{"formula": "Rb2LiYF6", "sg": "Fm-3m, #225", "xc": "HSE06", "computed smallest direct gap [eV]": 9.235}
{"formula": "SrGeF6", "sg": "R-3m, #166", "xc": "TASK", "computed smallest direct gap [eV]": 8.647}
{"formula": "HgCd3S4", "sg": "R3m, #160", "case": "lattice parameters set to HgZn3S4 values", "xc": "LDA", "computed band gap [eV]": 0.61}
{"formula": "Ru2AlSi2", "sg": "P-3m1, #164", "xc": "HSE06", "volume [Å³ per atom]": 14.1}
{"formula": "Al3NPAs", "sg": "Imm2, #44", "xc": "MVS", "mean electron mass [electron masses]": 0.28}
{"formula": "Nb4VCrC2N4", "sg": "Cm", "case": "+3% biaxial strain in the (100) plane", "xc": "r²SCAN-L", "computed band gap [eV]": 0.00}
{"formula": "RbBrF6", "sg": "R-3m, #166", "case": "+3% isotropic strain within the (10-10) plane", "xc": "PET-OMat-S (machine-learned potential)", "lowest optical phonon at the zone centre (negative if imaginary) [cm⁻¹]": -58.71}
{"formula": "AuZnIn2", "sg": "P63/mmc, #194", "xc": "r2SCAN", "density [g/cm³]": 9.137, "mean distance to the nearest neighbour [Å]": 2.807, "lattice constant a [Å]": 4.416, "mean distance from the Au site to its 11 nearest neighbours [Å]": 3.020}
{"formula": "Sr2AlO3H", "sg": "I4mm", "xc": "AFQMC", "cohesive energy [eV/atom]": 5.192}
{"formula": "PbHg3S4", "sg": "I-42m", "xc": "HSE06", "density [g/cm³]": 6.913, "mean distance to the nearest neighbour [Å]": 2.603, "lattice constant a [Å]": 6.101, "lattice constant c [Å]": 12.10, "mean distance from the Pb site to its 4 nearest neighbours [Å]": 2.831}
{"formula": "spinel Mg2GeO4", "case": "+1.2% axial strain in the [001] direction", "xc": "mBJ", "computed band gap [eV]": 5.33, "expt.": "Mg2GeO4 (spinel, Fd-3m): optical gap 5.1 eV (film, spectroscopic ellipsometry)"}
{"formula": "ScInAl2N4", "sg": "P-4m2", "case": "+0.8% biaxial strain in the (001) plane", "xc": "vdW-DF-cx", "computed band gap [eV]": 1.98}
{"formula": "Sr2Al2O5", "sg": "C2/m, #12", "xc": "MACE-MPA-0 (machine-learned potential)", "lowest optical phonon at the zone centre (negative if imaginary) [cm⁻¹]": 100.7}
{"formula": "SnSi2O6", "sg": "C2, #5", "xc": "r2SCAN", "highest zone-centre vibration of the computed cell [cm⁻¹]": 1081, "energy of mixing from SiO2 and SnO2 in the P3221 structure [meV/atom]": 6.615}
{"formula": "Ge3Si2C", "sg": "P3m1, #156", "case": "+2.4% isotropic strain within the (11-20) plane", "xc": "PBEsol", "volume [Å³ per atom]": 18.7}
{"formula": "Na2YBiO4", "sg": "P2/m, #10", "xc": "r²SCAN+D3(BJ)", "lowest optical phonon at the zone centre (negative if imaginary) [cm⁻¹]": 47.29, "mean electronic relative permittivity": 4.194, "long-wavelength refractive index (mean over directions)": 2.048}